Computed values

DFT-PBEsol run on GeSi3O8 (#10), +1% biaxial strain in the (001) plane finished: computed band gap = 3.7 eV
DFT-PBEsol run on CuCo5 (#189), +3.6% uniaxial strain along [1-100], other dimensions held finished: magnetic moment = 1.4 μB/atom